crystal & symmetry & system & method & result \\
\hline
W3O5(PO4)2 & P21/c & - & r2SCAN+rVV10 & calculated bandgap energy 0.0 eV \\
Pd3Pt2In3 & Cmmm & - & r2SCAN & v_F (rms) 6.24 10⁵ m/s; unscreened plasma frequency along a 4.33 eV; ω_p (E ∥ b) 5.01 eV; plasma frequency along the c axis 4.24 eV \\
Fe4AlSi3 & Im-3m & - & r2SCAN & shear modulus 169 GPa; elastic modulus 417 GPa \\
YScTe2Se2 & P21 & - & r2SCAN & magnetization M 0.0 μB per atom \\
HfTe5 & Cmcm & - & rev-vdW-DF2 & formation enthalpy -0.4 eV atom⁻¹ \\
BiSiTe3 & R-3 & temperature: 600, bands: hse06, carriers: holes, doping: 19 & r2SCAN's bands fitted to HSE06's (with spin-orbit coupling) & electronic band gap used (HSE06 hybrid functional, spin-orbit effects included) 0.39 eV \\
Al2H & P42/mnm & - & r2SCAN & energy width of the hyperbolic regime 0.00 eV; C* 3; CIELAB L* 93; CIELAB a* -2; b* component in CIE L*a*b* color space -2; smallest principal value of ħω_p 9.34 eV \\
Lu2PoS2 & Immm & - & r2SCAN+rVV10 & volume 29 A^3/atom \\